Computed values

Formula; Symmetry; Functional; Remark; Formation energy [eV/atom]
Ni3PtCu12; Im-3m; BEEF-vdW; doubtful: it includes the strain energy of another functional's geometry; 0.0
Zr4PtSi; P4/mcc; r²SCAN+SOC; -; -0.8
KNaPdAs2; Cmcm; HSE06; -; -0.6
MgAg8In2; C2/m; SevenNet-0 (machine-learned potential); -; -0.1
ScPtAg; P4/nmm; r²SCAN+SOC; doubtful: it includes the strain energy of another functional's geometry; -0.7
Cs3KNa2P3H3; R3; HSE06; -; -0.4
La4Ni3Pt3Mn2Si8; C2; SevenNet-l3i5 (machine-learned potential); -; -0.9
Zr4PtCu; P4/mmm; MACE-MPA-0 (machine-learned potential); -; -0.4
Y2Si3Ge3; C2/m; HSE06; -; -0.4
WMoGeSi3; Cmcm; r²SCAN+D3(BJ)+SOC; -; -0.3
Mg2Rh2Si; P4/mbm; LDA; doubtful: it includes the strain energy of another functional's geometry; -0.7
Sr2Ag2In; P4/mbm; PBEsol; -; -0.3
Y9Al3SO2; P-3m1; vdW-DF2; -; -1.2
Sc5P4O; I4; r2SCAN; -; -1.9
Ba2Cu2SO3; Fmmm; PBEsol; -; -1.4
BiAsTe3; P21/m; SevenNet-l3i5 (machine-learned potential); -; -0.1
Mg3La2YZn6In3; F222; SOGGA; doubtful: it includes the strain energy of another functional's geometry; -0.3
indium orthoniobate (InNbO4); I41/a; r2SCAN; -; -2.5
Sc2InGa4AlAs8; Pm; PET-OMat-S (machine-learned potential); -; -0.4
Ta4W5; P-3m1; PET-OMAD-S (machine-learned potential); -; -0.1
ZrTi3Ta4Ge4; Amm2; PBEsol; -; -0.5
K2Li4LuScSb4; C2/m; PET-OMat-S (machine-learned potential); -; -0.7
Ti3VZnAlC2; Cm; MACE-MPA-0 (machine-learned potential); -; -0.6
V5Mn6Si; Cmmm; r2SCAN; doubtful; -0.3